According to r2SCAN+D3(BJ), trigonal BiSbSe2Te (P3m1, No. 156) has a density of 6.743 g/cm³, a mean nearest-neighbour (NN) spacing of 2.934 angstrom, a unit-cell edge length a of 4.160 angstrom, a unit-cell parameter c of 10.12 angstrom and a ⟨d⟩ from the Bi site to its 6 NNs of 2.961 angstrom.
At the r2SCAN level, monoclinic ordered Ag2GeS2Te0.5Se0.5 (Cm, No. 8) (+1% (001) biaxial strain) shows a unit-cell edge length a of 7.249 angstrom, a cell length b of 12.08 angstrom, a unit-cell parameter c of 6.739 angstrom, a density of 5.130 g/cm³, a mean nearest-neighbour (NN) spacing of 2.369 angstrom and a minimum first-shell distance around Ag of 2.522 angstrom.
At the r2SCAN level, tetragonal BaMg2LaFe (P4/mmm, No. 123) (+1% (001) biaxial strain) shows a unit-cell edge length a of 5.447 angstrom, a unit-cell parameter c of 4.863 angstrom, a density of 4.382 g/cm³, a mean nearest-neighbour (NN) spacing of 2.792 angstrom, a minimum first-shell distance around Fe of 2.432 angstrom and a longest Fe–X distance (X = first-shell neighbor) of 2.723 angstrom.
At the HSE06 level, tetragonal Ta8Ru3In (P4/mmm, No. 123) shows a computed energy gap of 0.00 eV.